| crystal | space group | case | theory | remark | result |
|---|---|---|---|---|---|
| β-Si3N4(0001) (NH2: 6.0 nm⁻², NH: 6.0 nm⁻²) | - | band of the symmetric N-H stretch of weakly hydrogen-bonded NH2 bonded to Si (3 modes per cell) at the reacting site before the step N-H* + HfCp(NMe2)3 → N-Hf(C5H5)(NMe2)2* + HNMe2, 1.5 nm² supercell | rev-vdW-DF2 | - | mean length of the stretching bonds 1.021 Å |
| Ag | Fm-3m | H at a vacancy trap site, exposed to H2 gas at 1 bar, equilibrium vacancy population, compound formation suppressed | r2SCAN | not checked against measurements | log10 of the solubility in H atoms per host atom (100 °C) -19.2; log10 of the solubility in H atoms per host atom (400 °C) -11.6; log10 of the solubility in H atoms per host atom (800 °C) -8.0 |
| reaction Mo(CO)(g) + e⁻ → Mo⁺(g) + CO(g) + 2e⁻ | - | - | PBE0-D3(BJ)//ωB97X-D3(BJ) | not checked against measurements | thermochemical threshold energy at 0 K 7.76 eV |
| bare Mo(110) | - | reaction SiH2Cl* → SiH2* + Cl* (further dissociation; following SiH2Cl2 → SiH2Cl* + Cl*; the grafted Si is bonded to three Mo of the surface), 1.12 nm² cell | RPBE//r²SCAN+rVV10 | not checked against measurements | reaction energy -0.17 eV; reaction energy (to the product, at the best site found) -0.60 eV |
| non-crystalline In–Ga–Zn oxide with [In]:[Ga]:[Zn] = 1:3:2 | - | O atom (bonded to 2 Ga and 1 Zn; 3.79 Å from the defect) at interstitial H (charge -1; as a hydroxyl; nearest metals Zn at 2.2 Å, Ga at 2.5 Å, Ga at 2.7 Å, In at 2.8 Å and Ga at 3.0 Å) | r2SCAN | not checked against measurements; a learned potential made the glass; it may ionize in a larger cell; metals trap two of the electrons, and in HSE06 such forms are almost never as stable as charge +1; includes a lasting rearrangement of the glass; without the cell's charged background, about 0.2 eV higher per unit of positive charge; with the core hole its sign may differ | initial-state O 1s binding-energy shift (relative to its element's mean in the defect-free film) -0.15 eV; initial-state O 1s binding-energy shift (relative to the same atom without the defect) 0.06 eV |
| Si | Fd-3m | Sb_Si at the 90° Shockley partial, Burgers vector 1/6⟨112⟩, line along ⟨110⟩, glide plane (111), core structure: glide set, with the single-period reconstruction, one defect per 15.4 Å of line | dielectric-dependent r²SCAN hybrid on r²SCAN geometries | the same calculation in r2SCAN missed its lab check | binding energy to the dislocation (positive if they attract, charge +1) 0.29 eV |
| gas-phase dissociative ionization e⁻ + 4-MeOC6H4NH2 → C6H6N⁺ (SMILES Nc1cc[c]cc1) + OCH3 + 2 e⁻ | - | parent molecule: 4-methoxyaniline | ωB97M-V//ωB97X-D3(BJ) | - | thermochemical threshold energy at 0 K 11.84 eV |
| splitting of adsorbed MoO2I2 into adsorbed MoO2I and one iodine adatom on the silicon-terminated (10-11) plane of hexagonal MoSi2 | - | - | RPBE//rev-vdW-DF2 | it probably has a faster way to split; the top lies below the separated reactants or products | activation barrier from the adsorbed reactant -0.01 eV; energy of the transition state relative to the gas-phase reactant -1.71 eV |
| adsorption structure of Si2Cl6 on bare, non-hydroxylated α-Al2O3(0001) | - | coverage 0.73 per nm², reacted: split into Si2Cl5 (on Al and O) and Cl (on Al), 2 Si-Cl bonds opened and 1 Si-Cl bond formed | rev-vdW-DF2//r²SCAN+rVV10 | not checked against measurements; other products may be lower | reactive adsorption energy from the gas (negative if exothermic) -3.04 eV |
| AlCpCl2 adsorbed on Al/Co-terminated CoAl(110) | - | - | optB88-vdW//rev-vdW-DF2 | the same calculation in rev-vdW-DF2 missed its lab check on binding energies | harmonic free energy of adsorption at 10 Pa (200 °C) -1.55 eV; harmonic free energy of adsorption at 10 Pa (300 °C) -1.24 eV; harmonic free energy of adsorption at 10 Pa (400 °C) -0.94 eV |
| gas-phase dissociation TiCpF2⁺ → TiF2 + Cp⁺ | - | - | ωB97M-V//ωB97X-D3(BJ) | not checked against measurements | dissociation energy at 0 K 4.59 eV |
| In3AlAs4 | P-43m | Cu_i defect, alloy with an ordered atomic arrangement | HSE06 + a hydrogenic model with r²SCAN's band mass | a lower state may be missing; spin-orbit coupling matters here, and is left out; less sure for a partly filled d or f shell; this method missed its lab check | transition level above valence band (+1/0) 1.04 eV; transition level below conduction band (+1/0) 0.00 eV |
| Si3Ge (P-4m2) with In on 1.56% of the Ge sites (1.9×10²⁰ cm⁻³) | - | ordered alloy, periodic array of neutral dopants, at the undoped r2SCAN lattice, no spin-orbit coupling | LAK on r²SCAN geometries | not checked against measurements; the mass is rough, as the band is strongly mixed | band velocity relative to the undoped band's (corrected for the array's band folding, at the Fermi surface) 0.91 |
| tetragonal HfO2 (P42/nmc) whose cation sites are 12.5% Gd and 6.25% Ce and whose O sites are 3.12% vacant for charge compensation | - | fully relaxed, single Hf26Gd4Ce2O62 SQS | r²SCAN+rVV10 | the tetragonal cell is distorted, and is tetragonal only on average | density 9.925 g/cm³; effective polar phonon frequency 253 cm-1 |
| glassy Ga2O3 | - | O atom (bonded to 3 Ga at 1.85 to 1.95 Å), non-defective cell, melt-quench realization 2 | HSE06 on r²SCAN geometries | such values missed their lab check; a learned potential made the glass | quadrupole coupling C_Q of ¹⁷O 4.61 MHz |
| stepped 4H-SiC(000-1) surface with bilayer steps, H-terminated except at the reaction site | - | reaction SiH2(g) + CH3* → CH2(SiH3)* (insertion in a surface bond) at a surface Si atom at a step's edge, H* on an Si next to the site, 2.62 nm² cell | r²SCAN+rVV10 | - | Si-C distance at the transition state (a bond that the reaction forms) 2.25 Å; Si-H distance at the transition state (a bond that the reaction forms) 1.50 Å; C-H distance at the transition state (a bond that the reaction breaks) 1.59 Å; lower bound on the transition state's imaginary frequency 1211 cm-1 |
| amorphous InGaZnO4 | - | In atom (with a share of the trapped electrons; neighbours O at 2.13, 2.21, 2.32 and 2.35 Å; nearest metal Zn at 2.89 Å; 3.44 Å from the defect) at an O vacancy holding one H (charge -1; as H on metal; the missing O was bonded to 1 In, 1 Ga and 2 Zn; nearest metals Ga at 1.7 Å, Zn at 2.0 Å, Zn at 2.4 Å, In at 3.1 Å and Ga at 3.2 Å) | r²SCAN ΔSCF | not checked against measurements; a learned potential made the glass; it may ionize in a larger cell; metals trap two of the electrons, and in HSE06 such forms are almost never as stable as charge +1; without the cell's charged background, about 0.2 eV higher per unit of positive charge | core-level In 3d binding-energy shift (relative to its element's mean in the defect-free film) -0.72 eV |
| free pair of neutral potassium and manganese atoms | - | lowest-lying state found, measured from the free-atom dissociation limit | scalar-relativistic LDA | not checked against measurements | interaction energy (1.1 Å apart) 44.14 eV; interaction energy (1.2 Å apart) 28.59 eV; interaction energy (1.3 Å apart) 18.36 eV; interaction energy (1.4 Å apart) 11.75 eV; interaction energy (1.5 Å apart) 7.585 eV; interaction energy (1.6 Å apart) 5.043 eV |
| Σ37 (743)[-111] symmetric tilt grain boundary in bcc Ta | - | - | r²SCAN + Landauer transport | this method missed its lab check; may include another fault beside the boundary; may depend on the cell's size; the boundary changed form in its last relaxation | specific resistance 0.574 fΩ m²; mean electron reflection probability 49.7 %; Landauer conductance per area 0.8670 ×10¹⁵ S/m² |
| gaseous GeMe3(CH2Ph)⁺ | - | doublet, cation of: (benzyl)trimethylgermane | ωB97X-D3(BJ) | - | Hirshfeld charge on the Ge atom 0.47 e; least positive Hirshfeld charge on one methyl ligand -0.02 e; most positive Hirshfeld charge on one methyl ligand 0.00 e; Hirshfeld charge on the benzyl ligand 0.56 e; Hirshfeld spin population on the Ge atom 0.11; lowest Hirshfeld spin population on one methyl ligand 0.01 |
| free-standing (011) slab of polar orthorhombic (Pca21) HfO2 with 8 cation layers | - | polar axis along c, 1 NH3 adsorbed on each surface per 37 Å² cell | r²SCAN+rVV10 | not checked against measurements; it may have no barrier to the lower form; only metastable | mean bond length in cation layer 1 (counted from the polarization's positive face) 2.091 Å; mean bond length in cation layer 2 (counted from the polarization's positive face) 2.138 Å; mean bond length in cation layer 3 (counted from the polarization's positive face) 2.110 Å; mean bond length in cation layer 4 (counted from the polarization's positive face) 2.118 Å; mean bond length in cation layer 5 (counted from the polarization's positive face) 2.113 Å; mean bond length in cation layer 6 (counted from the polarization's positive face) 2.119 Å |
| MgCp2 adsorbed on bare Si0.5Ge0.5(100), with buckled dimers (p(2×2)) | - | associative (non-dissociative) adsorption at 0.82 nm⁻² | HSE06-D3//r²SCAN+rVV10 | the same calculation in r2SCAN+rVV10 missed its lab check; partly dissociated, with a bond stretched by over 18%; one random arrangement of the alloy | adsorption energy (negative if bound) -2.15 eV |
| gas-phase reaction SiHMe(OEt)2 → SiHMe(OEt) + OEt | - | - | PBE0-D3(BJ) | not checked against measurements | bond dissociation enthalpy at 298 K 466.0 kJ/mol; reaction entropy at 298 K and 1 bar 200 J/(mol K) |
| wurtzite GaN in which Be replaces 4.17% of the cations and O replaces 4.17% of the anions | - | stress-free, one Ga46Be2N46O2 SQS, homogeneous ferroelectric reversal along the path through the layered-hexagonal nonpolar reference | HSE06 on r²SCAN+rVV10 geometries | not checked against measurements | switching barrier 465.6 meV per formula unit |